First-principles data

Crystal, Space group, Case, lab value, Functional, Remark, Result
HfS2, -, 2D slab, -, HSE, -, electron affinity (EA) 4.9 eV
fluorite-type PtAl2, -, -1% equibiaxial strain in (001), -, MACE-MPA-0 (machine-learned potential), -, lowest optical-branch frequency at the BZ center (negative for an imaginary mode) 225.8 cm-1
YGaO3, P3m1, -, -, GGA-PBE, -, electron effective mass m* 0.26 m_0
PdRuGe, P6_3/mmc, same cell size and shape as PdNiGe, -, DFT-LDA, -, "near-Fermi-level density of states (DOS, window half-width ≈ 0.2 eV) 0.706 states/eV per atom"
2H-ZnSe, -, +1% equibiaxial strain in (0001), -, optB88-vdW, -, energy difference ΔE with respect to the unstrained lattice 1.831 meV/atom; ⟨σ∥⟩ (tension positive) 1.265 GPa
CoNiAl2, Fm-3m, -, -, optB88-vdW, without LO-TO splitting, maximum zone-center phonon frequency (no LO-TO splitting) 337 cm-1
Fe, Fm-3m, -, "Fe (bcc, Im-3m): bulk modulus 169.8 GPa", r²SCAN, doubtful, K0 315 GPa
Mn2IrPd, C2/m, -, -, MACE-MPA-0 (machine-learned potential), -, V/N 15 Å³ per atom
rock-salt CdS, -, -, CdS (P63mc): band gap 2.4 eV (295 K), GW (G0W0 from PBE), -, calculated minimum direct band gap 2.725 eV
Li2W3O9, P-3m1, -, -, PET-OMAD-S (machine-learned potential), without LO-TO splitting, maximum zone-center phonon frequency (no LO-TO splitting) 909 cm-1
ScCu2InO4, P-3m1, -, -, SevenNet-l3i5+D3(BJ) (machine-learned potential), -, lowest optical-branch frequency at the BZ center (negative for an imaginary mode) 42.43 cm-1
InAl3O6, Cm, -, -, GGA-PBEsol, -, V/N 10 Å³ per atom